Pb4SnPoS4 [R3m]
functional: r2SCAN+rVV10
electron effective mass for density of states calculations: 0.35 m_e
conduction band effective density of states N_c at 300 K: 5.1e+18 per cm³
gap to the next-higher conduction band: 1.10 eV
hole effective mass: 0.15 m_e
hole density-of-states effective mass: 0.34 m_e
effective density of states in the valence band at 300 K: 5e+18 per cm³

InGa4I5 [Immm]
functional: r2SCAN+rVV10
electron effective mass for density of states calculations: 0.48 m_e
conduction band effective density of states N_c at 300 K: 8.3e+18 per cm³
gap to the next-higher conduction band: 0.38 eV
hole effective mass: 0.31 m_e
hole density-of-states effective mass: 0.53 m_e
effective density of states in the valence band at 300 K: 9.6e+18 per cm³

La3YN4 [P2/c]
functional: r2SCAN meta-GGA
electron effective mass for density of states calculations: 0.84 m_e
conduction band effective density of states N_c at 300 K: 1.9e+19 per cm³
gap to the next-higher conduction band: 0.00 eV
hole effective mass: 0.69 m_e
hole density-of-states effective mass: 1.7 m_e
effective density of states in the valence band at 300 K: 5.6e+19 per cm³

WMg2SrN4 [Pmn2_1, orthorhombic]
functional: r2SCAN meta-GGA
electron effective mass for density of states calculations: 0.99 m_e
conduction band effective density of states N_c at 300 K: 2.5e+19 per cm³
gap to the next-higher conduction band: 0.49 eV
hole effective mass: 2.0 m_e
hole density-of-states effective mass: 3.7 m_e
effective density of states in the valence band at 300 K: 1.8e+20 per cm³

polar Dion–Jacobson phase Nb2NdCsO7
functional: r2SCAN meta-GGA
electron effective mass for density of states calculations: 2.2 m_e
conduction band effective density of states N_c at 300 K: 8.2e+19 per cm³
gap to the next-higher conduction band: 0.02 eV
hole effective mass: 7.4 m_e
hole density-of-states effective mass: 7.8 m_e
effective density of states in the valence band at 300 K: 5.5e+20 per cm³

Rb4Ca3Cl10 [I4/mmm]
functional: r2SCAN+rVV10
electron effective mass for density of states calculations: 0.46 m_e
conduction band effective density of states N_c at 300 K: 7.8e+18 per cm³
gap to the next-higher conduction band: 0.27 eV
hole effective mass: 5.1 m_e
hole density-of-states effective mass: 5.9 m_e
effective density of states in the valence band at 300 K: 3.6e+20 per cm³

Cs2SbF5 [Cmcm, orthorhombic]
functional: r2SCAN meta-GGA
electron effective mass for density of states calculations: 2.3 m_e
conduction band effective density of states N_c at 300 K: 8.8e+19 per cm³
gap to the next-higher conduction band: 0.13 eV
hole effective mass: 16 m_e
hole density-of-states effective mass: 11 m_e
effective density of states in the valence band at 300 K: 9.1e+20 per cm³

C9H8N2 [Pc, monoclinic]
functional: r2SCAN+rVV10
electron effective mass for density of states calculations: 8.1 m_e
conduction band effective density of states N_c at 300 K: 5.8e+20 per cm³
gap to the next-higher conduction band: 0.00 eV
hole effective mass: 7.0 m_e
hole density-of-states effective mass: 6.0 m_e
effective density of states in the valence band at 300 K: 3.7e+20 per cm³

KAsH [C2/m, monoclinic]
functional: r2SCAN meta-GGA
electron effective mass for density of states calculations: 0.73 m_e
conduction band effective density of states N_c at 300 K: 1.6e+19 per cm³
gap to the next-higher conduction band: 0.91 eV
hole effective mass: 0.52 m_e
hole density-of-states effective mass: 0.58 m_e
effective density of states in the valence band at 300 K: 1.1e+19 per cm³

Tl2NiCl3F [Immm]
functional: r2SCAN+U
electron effective mass for density of states calculations: 8.3 m_e
conduction band effective density of states N_c at 300 K: 6e+20 per cm³
separation between the lowest conduction band and the next one of the same spin: 0.36 eV
hole effective mass: 0.73 m_e
hole density-of-states effective mass: 1.8 m_e
effective density of states in the valence band at 300 K: 6.1e+19 per cm³

LiBa5GaN3F5 [Pnma]
functional: r2SCAN meta-GGA
electron effective mass for density of states calculations: 3.8 m_e
conduction band effective density of states N_c at 300 K: 1.9e+20 per cm³
gap to the next-higher conduction band: 0.00 eV
hole effective mass: 1.9 m_e
hole density-of-states effective mass: 2.9 m_e
effective density of states in the valence band at 300 K: 1.2e+20 per cm³

Na2Fe(SO4)2·2H2O [P2_1/c, monoclinic]
functional: r2SCAN+U
electron effective mass for density of states calculations: 23 m_e
conduction band effective density of states N_c at 300 K: 2.8e+21 per cm³
separation between the lowest conduction band and the next one of the same spin: 0.00 eV
hole density-of-states effective mass: 26 m_e
effective density of states in the valence band at 300 K: 3.4e+21 per cm³
splitting between the top valence band and the next same-spin band: 0.00 eV